Computed values

MgCdS2 (R-3m), +1.5% biaxial strain in the (0001) plane by TASK → theoretical band gap Eg 2.8 eV
hafnium zirconium sulfide Hf₂ZrS₆ (P3̄m1), -0.75% biaxial strain in the (0001) plane by PET-OMAD-S+D3(BJ) (machine-learned potential) → strain energy 1.120 meV/atom, mean in-plane stress (negative in compression) -1.211 GPa
cubic perovskite BaZrO₃, +0.75% biaxial strain in the (001) plane by DFT-LDA → calculated density 6.303 g/cc, mean NN distance 2.257 Å, shortest Zr–X distance (X in the first shell) 2.073 Å, distance from Zr to its farthest first-shell neighbor 2.096 Å, lattice strain perpendicular to the (001) planes -0.369 % [experiment: unstrained BaZrO3 (cubic, Pm-3m): density 6.26 g/cm³ (theoretical (X-ray) density)]
zirconium tantalum selenide ZrTaSe₄, two-dimensional (2D) nanosheet by DFT (PBEsol) → DOS near EF (about ±0.2 eV) 0.377 states/eV per atom
Co-Ni compound CoNi (Fd3̄m) by MEAM (force field) → mean atomic volume 11 Å^3/atom
Cu-Ag compound CuAg (Pm3̄m) by DFT (PBEsol) → mean atomic volume 14 Å^3/atom
filled skutterudite LaRu₄P₁₂, -0.5% uniaxial strain along [001] by r2SCAN meta-GGA → mean atomic volume 16 Å^3/atom
Zn₃SeTe₂ (P3m1) by rev-vdW-DF2 (remark: doubtful: it includes the strain energy of another functional's geometry) → ΔEf -0.5 eV atom⁻¹
magnesium gold tin sulfide MgAu₂SnS₄ (I4̄) by DFT (PBEsol) → calculated density 6.021 g/cc, mean NN distance 2.451 Å, cell length a 5.663 Å, cell length c 11.44 Å, average nearest-neighbor distance at the 4-coordinate Au site 2.472 Å
ZnSeCl (P2₁/m) by DFT-LDA (remark: doubtful) → DOS near EF (about ±0.2 eV) 0.144 states/eV per atom
AlBN₂ (P3m1), +4.5% biaxial strain in the (0001) plane by DFT (PBEsol) (remark: without LO-TO splitting) → highest Γ-point phonon frequency 1018 cm^-1
GeSiO4 (F-43m) by SCAN → mean atomic volume 19 Å^3/atom